- Pt2CuGa (I4/mmm): r2SCAN density of states within about 0.2 eV of the Fermi level 0.240 states/eV per atom, mean Fermi velocity 10.10 10⁵ m/s
- BaRh₂Ge₂ (I4/mmm, no. 139), (101) surface plane, film 7.9 angstroms in thickness: HISS density of states within about 0.2 eV of the Fermi level 0.455 states/eV per atom
- La₂Al₂Se (R-3m, no. 166), (10-11) surface plane, film 14.9 angstroms in thickness: r2SCAN density of states within about 0.2 eV of the Fermi level 0.516 states/eV per atom
- NbFe₄B₂ (Cmmm, no. 65), (100) surface plane, film 8.4 angstroms in thickness: r2SCAN density of states within about 0.2 eV of the Fermi level 0.733 states/eV per atom, spin polarisation near the Fermi level -30.01 %, largest spin moment on one atom 2.834 μB
- Sc₂CoIn (P4/mmm, no. 123): vdW-DF2 density of states within about 0.2 eV of the Fermi level 0.499 states/eV per atom, mean Fermi velocity 3.788 10⁵ m/s, spin polarisation near the Fermi level 5.91 %, largest spin moment on one atom 0.921 μB
- Ni₂Ga₂Al, (11-20)-oriented film, film thickness ~8 Å, plane indexed on the ordered lattice: PBEsol density of states within about 0.2 eV of the Fermi level 0.427 states/eV per atom
- Ag₄CuIn₃ (P3m1, no. 156): HSE12s density of states within about 0.2 eV of the Fermi level 0.273 states/eV per atom
- Sc₅As₄Se (I4/m, no. 87): LDA density of states within about 0.2 eV of the Fermi level 0.229 states/eV per atom
- CuIrS₂, (11-20)-oriented film, approximately 14 Å thick, indexed in the ordered unit cell, with Ru on the outermost Ir sites: r2SCAN density of states within about 0.2 eV of the Fermi level 0.316 states/eV per atom
- Ti4TaRu (C2/m), (010) surface, 6.7 Å film: PBEsol density of states within about 0.2 eV of the Fermi level 1.455 states/eV per atom
- Tl₂WBr₆ (I4/m, no. 87): PBEsol density of states within about 0.2 eV of the Fermi level 1.067 states/eV per atom, shear modulus (Hill average) 5.21 GPa, Young's modulus (Hill average) 14.35 GPa, elastic constant C11 34.77 GPa, elastic constant C12 8.71 GPa, elastic constant C13 15.87 GPa
- La3Pt2NiZnSn2 (Amm2): PBEsol density of states within about 0.2 eV of the Fermi level 0.618 states/eV per atom, shear modulus (Hill average) 38.97 GPa, Young's modulus (Hill average) 103.0 GPa, Poisson's ratio (Hill average) 0.322, longitudinal speed of sound in a polycrystal 3.874 km/s, transverse speed of sound in a polycrystal 1.987 km/s
- SrNbO3 (R-3c), (11-20) surface, 5.7 Å film: HSE06 density of states within about 0.2 eV of the Fermi level 0.471 states/eV per atom
- Nb₂WRuO₈ (Cmmm, no. 65), (010) surface plane, film 6.9 angstroms in thickness: r2SCAN density of states within about 0.2 eV of the Fermi level 0.489 states/eV per atom
- Rh₃Pt₇, (100)-oriented film, approximately 14 Å thick, {110} in cubic notation: PBEsol density of states within about 0.2 eV of the Fermi level 1.866 states/eV per atom
- Ir (iridium) (R-3m, no. 166), (0001) surface plane, film 13.3 angstroms in thickness: vdW-DF-C09 density of states within about 0.2 eV of the Fermi level 1.232 states/eV per atom